Computed values

Within DFT (PBEsol), orthorhombic V₂Ni₃ in Cmcm is found to have a DOS near EF (about ±0.2 eV) of 1.097 states/eV per atom, a spin polarisation near the Fermi level of -5.88 % and a maximum spin magnetic moment on a single atom of 0.442 μB. Within r2SCAN+rVV10, monoclinic HfZrS₂Se₂ in C2/m is found to have a calculated energy band gap of 0.93 eV. A neutral Mo-on-Mn antisite in trigonal MoMnGaN in P3̄m1 (simulation box of 32 atoms) was studied in DFT (PBEsol), where its DOS near EF (about ±0.4 eV) equals 0.651 states/eV per atom, its spin polarisation near the Fermi level equals -21.69 %, its total magnetic moment per cell equals 13.15 μB and its maximum spin magnetic moment on a single atom equals 1.941 μB. Within PET-OMAD-S (machine-learned potential), a neutral missing Sn atom (site 2 of 3) in tetragonal Sr₂Ir₃AgSn₄ in P4̄m2 (supercell size: 30 atoms, reference: pure elements) is found to have a formation energy E_f of 2.82 eV. Within SevenNet-l3i5 (machine-learned potential), the (112̄0) surface of hexagonal RuCo₂Ni in P6̄m2 (5.1 Å thin film) is found to have a surface energy per unit area of 2.50 J/m². Hg substituting for Al in Y3AlC in Pm-3m (1 in 8) was studied in r2SCAN0, where its maximum spin magnetic moment on a single atom equals 0.158 μB. The (100) surface of orthorhombic HoCuS₂ in Pnma (6.7 Å thin film) was studied in DFT (PBEsol) (remark: not the ground state), where its surface energy per unit area equals 0.56 J/m². A Ge-for-Si substitution (next to 6 Fe, 1 Mn and 6 Si) in rhombohedral MnFe₃Si₄ in R3 (substituted fraction x = 1/16) was studied in HSE06 hybrid DFT, where its DOS near EF (about ±0.4 eV) equals 0.176 states/eV per atom, its spin polarisation near the Fermi level equals 35.91 %, its total magnetic moment per cell equals 35.97 μB and its maximum spin magnetic moment on a single atom equals 3.305 μB.